DFT results

Crystal, Case, Functional, Remark, Expansion across the domain wall [pm]
180° ferroelectric domain wall lying in the (31-40) plane of wurtzite ZnS, "IDB*-type boundary kinked every 3½ cells, advancing by displacement of its kinks", r2SCAN+rVV10, this method missed its lab check, 9
180° ferroelectric domain wall lying in the (11-20) plane of wurtzite ZnO, "(11-20) armchair IDB, εxx = εyy = +4% with z ∥ c", r2SCAN+rVV10, this method missed its lab check, 5
180° ferroelectric domain wall lying in the (31-40) plane of wurtzite ZnSe, "IDB* wall with one kink per 3.5 unit cells, moving by kink propagation, +3% biaxial strain in the basal plane", r2SCAN+rVV10, this method missed its lab check, 10
180° ferroelectric domain wall lying in the (11-20) plane of wurtzite InN, "(11-20) armchair IDB, εxx = εyy = -4% with z ∥ c", r2SCAN+rVV10, this method missed its lab check; one structure has almost no gap, 8
180° ferroelectric domain wall lying in the (21-30) plane of wurtzite AlN, "IDB*-type boundary kinked every 2½ cells, advancing by displacement of its kinks", r2SCAN+rVV10, this method missed its lab check, 4
180° ferroelectric domain wall lying in the (10-10) plane of wurtzite GaN, "zigzag 180° wall with IDB* atomic structure, +5% biaxial strain ⊥ Ps", r2SCAN+rVV10, this method missed its lab check, 6
180° ferroelectric domain wall lying in the (10-10) plane of wurtzite CuI, "zigzag 180° wall with IDB* atomic structure, -3% biaxial strain ⊥ Ps", r2SCAN+rVV10, this method missed its lab check, -27
180° ferroelectric domain wall lying in the (31-40) plane of wurtzite LiI, "IDB*-type boundary kinked every 3½ cells, advancing by displacement of its kinks", r2SCAN+rVV10, this method missed its lab check, 7
180° ferroelectric domain wall lying in the (31-40) plane of wurtzite MgSe, "IDB* wall with one kink per 3.5 unit cells, moving by kink propagation, +3% biaxial strain in the basal plane", r2SCAN+rVV10, this method missed its lab check, 7